Calculations on the point defect Ag_Ga in monoclinic gallia (charge 0, spin 1, on the Ga site with 6 O at a mean 2.00 Å, about Cs symmetry, nucleus: Ga with 6 O at 1.93 to 2.06 Å, 3.08 Å from the atom with the most spin, mean of 2 alike) with DD-PBE0 on HSE06 geometries yield a quadrupole coupling eQVzz/h of ⁶⁹Ga of -5.66 MHz and a net spin on the atom (in its Voronoi cell) of -0.002 electrons. Calculations on the (Mn_Ga–Mg_Ga) defect complex in wurtzite gallium(III) nitride (charge +1, spin 1, about Cs symmetry, nucleus: Ga with 4 N at 1.93 to 2.05 Å, 3.19 Å from the atom with the most spin) with HSE06 hybrid DFT yield a quadrupole coupling eQVzz/h of ⁶⁹Ga of 28.4 MHz, a field-gradient asymmetry η of 0.02, a net spin on the atom (in its Voronoi cell) of 0.007 electrons, a net s spin on the atom (in its PAW sphere) of 0.003 electrons, a net p spin on the atom (in its PAW sphere) of 0.005 electrons and a net d spin on the atom (in its PAW sphere) of -0.001 electrons. Calculations on the point defect Mn_Ga in InGaZnO4 (indium gallium zinc oxide) (P2/m) (Ga and Zn ordered in rows, charge -1, spin 5/2, about Cs symmetry, nucleus: Ga with 5 O at 1.84 to 2.22 Å, 3.33 Å from the atom with the most spin, mean of 2 alike) with r²SCAN on HSE06 geometries (remark: the sign means little, as η is near 1) yield a quadrupole coupling eQVzz/h of ⁶⁹Ga of 16.5 MHz. Calculations on the (V_O–Ga_Sn) defect complex in cassiterite (stannic oxide) (charge +2, spin 1/2, about Cs symmetry, nucleus: Ga with 5 O at 1.84 to 2.19 Å, part of the defect, 2.19 Å from the atom with the most spin) with HSE06 hybrid DFT yield a quadrupole coupling eQVzz/h of ⁶⁹Ga of 38.3 MHz, a field-gradient asymmetry η of 0.34, a net spin on the atom (in its Voronoi cell) of -0.008 electrons, a net s spin on the atom (in its PAW sphere) of -0.002 electrons, a net p spin on the atom (in its PAW sphere) of -0.005 electrons and a net d spin on the atom (in its PAW sphere) of -0.002 electrons.